1. Ga4Bi3Sb [P-43m]: mTASK density of electronic states g(E) within roughly 0.4 eV on either side of the Fermi level 0.039 states/eV per atom